Simulation summary

With hybrid DFT (HSE06), we obtain for cubic scandium oxide a computed band gap of 5.7 eV. In the lab, it shows a band gap of 6.0 eV (cubic).
Calculations on Lu2O3 (space group Ia-3) with DFT (r2SCAN) yield a lattice thermal conductivity in its best direction at 300 K by the Boltzmann equation in r2SCAN of 13.79 W/(m K) and a rise in the lattice thermal conductivity in r2SCAN at 300 K with one isotope of each element of 0.4 %.
With the bands' velocities (r²SCAN, with PBEsol's spin-orbit correction), we obtain for Hf6CoSb2 (space group P-62m) a plasma energy in r2SCAN of 3.29 eV.
With Boltzmann equation in r²SCAN+rVV10, we obtain for Hg4SeS3 (space group Pmn21) a mean width of the phonons, as a share of their frequency, at 300 K by the Boltzmann equation in r2SCAN of 16.38 %.
Calculations on Cd4OS3 (space group P-43m) with PBEsol, with HSE06's band energies yield an acoustic phonons' share of the electrons' resistance, to the nearest 5% of 5 %, a momentum relaxation time of electrons of 64 fs, an electron mobility from full matrix elements, along the best axis of 660 cm²/(V s), a size of the Seebeck coefficient with 10¹⁸ electrons per cm³, by that model of 220 μV/K, an electrons' density-of-states mass on HSE06's bands of 0.16 mₑ and an acoustic phonons' share of the holes' resistance, to the nearest 5% of 15 %.
With DFT (r2SCAN), we obtain for VMn2B4 (space group Immm) a formation energy of -0.6 eV/atom.
Calculations on CuPt-ordered GaAlAs2 with HSEsol yield a formation energy of -0.5 eV/atom.
Calculations on LuV2O6 (space group P-1) with r²SCAN+U, with HSE06's ε∞ yield a highest vibration at Γ, with the longitudinal shift of 947 cm⁻¹ and a largest principal refractive index of 2.28.
Calculations on In3AlO6 (space group R-3) with DFT (r2SCAN) yield a lattice thermal conductivity along a at 300 K by the Boltzmann equation in r2SCAN of 13.59 W/(m K), a lattice thermal conductivity along b at 300 K by the Boltzmann equation in r2SCAN of 13.59 W/(m K), a lattice thermal conductivity along c at 300 K by the Boltzmann equation in r2SCAN of 11.21 W/(m K), a free path beyond which half of the heat is carried at 300 K by the Boltzmann equation in r2SCAN of 129.2 nm, a mean lattice thermal conductivity with one isotope of each element at 300 K by the Boltzmann equation in r2SCAN of 12.81 W/(m K) and a share of the heat-carrying phonons' scattering that is by four-phonon collisions at 300 K by the Boltzmann equation in r2SCAN of 2.9 %.
With DFT (r2SCAN), we obtain for the (120) face of MgHg4Te5 (space group I-4) a surface energy of 0.2 J/m2.
With r²SCAN+rVV10, we obtain for Mg3HgTe4 (space group I-42m) a formation energy of -0.8 eV/atom.
Calculations on ZnAlAsSe (space group R3m) with Boltzmann equation in r²SCAN yield a share of the lattice thermal conductivity that is tunnelling between modes at 300 K by the Boltzmann equation in r2SCAN of 0.32 %, a ratio of the best direction's lattice thermal conductivity to the worst's at 300 K by the Boltzmann equation in r2SCAN of 1.21, a lattice thermal conductivity in its worst direction at 300 K by the Boltzmann equation in r2SCAN of 15.99 W/(m K), a mean width of the phonons, as a share of their frequency, at 300 K by the Boltzmann equation in r2SCAN of 0.67 % and a mean lattice thermal conductivity in r2SCAN at 300 K of 18.2 W/(m K).
Calculations on AgPtO2 (space group P2/m) with AMSET (on r²SCAN's bands) yield a mobility of electrons in the photodiode of 29.7 cm²/(V s) and a mobility of holes in the photodiode of 2.9 cm²/(V s).
Calculations on the (1-11) face of Na4WO5 (space group P-1) with DFT (r2SCAN) yield an ionization energy of 4.7 eV.
With hybrid DFT (HSE06), we obtain for Na5BiO5 (space group C2/m) a computed band gap of 2.5 eV.
With r²SCAN+rVV10, we obtain for the (130) surface of Sc4TeS2 (space group Cmcm) a surface energy of 0.9 J/m2.
Calculations on Li2Cu3 (space group P-1) with r²SCAN, for the best-conducting or the mean polarisation yield an energy of the lowest plasmon for the best-conducting or the mean polarisation of 8.46 eV.
Calculations on Pr2Au3Sb (space group Pmm2) with DFT (r2SCAN) yield a width of the hyperbolic range of photon energy of 0.00 eV, a chroma C* of 5, a lightness L* of 73.6, a redness a* of -2, a yellowness b* of 5 and a least plasma energy over polarisations of 2.32 eV.
With DFT (r2SCAN), we obtain for the (110) face of Ag4(SO4)Te (space group P213) a surface energy of 0.5 J/m2.
Calculations on Ba2BiInSe5 (space group Cmc21) with r²SCAN+rVV10 yield a formation energy of -1.5 eV/atom.
With Boltzmann equation in r²SCAN, with Al's mass set to 69.7, we obtain for Zn2Al2O5 (space group R3m) (temperature: 300, mass of: Al, mass: 69.7) a mean lattice thermal conductivity at 300 K by the Boltzmann equation in r2SCAN, with one element's mass changed of 14.49 W/(m K), a lattice thermal conductivity in its best direction at 300 K by the Boltzmann equation in r2SCAN, with one element's mass changed of 15.97 W/(m K), a lattice thermal conductivity in its worst direction at 300 K by the Boltzmann equation in r2SCAN, with one element's mass changed of 11.53 W/(m K), a ratio of the best direction's lattice thermal conductivity to the worst's at 300 K by the Boltzmann equation in r2SCAN, with one element's mass changed of 1.38, a mean lattice thermal conductivity with one isotope of each element at 300 K by the Boltzmann equation in r2SCAN, with one element's mass changed of 14.80 W/(m K) and a mean width of the phonons, as a share of their frequency, at 300 K by the Boltzmann equation in r2SCAN, with one element's mass changed of 2.24 %.
Calculations on 6H-Ba4Ta2O9 (space group P63/m) with hybrid DFT (HSE06) yield a formation energy of -3.1 eV/atom.
Calculations on magnesium orthosilicate (space group Cmc21) with r²SCAN0 yield a static dielectric constant of 14. Measurements on Mg2SiO4 (forsterite, Pnma) find a static permittivity of 6.22 (298 K, at 1 MHz).
With DFT (r2SCAN), we obtain for cristobalite-type boron arsenate a density of 3.61 g/cm³ and an energy above competing phases of -58 meV/atom. Experiment gives BAsO4 (I-4) a density of 3.64 g/cm³ (tetragonal, 298 K).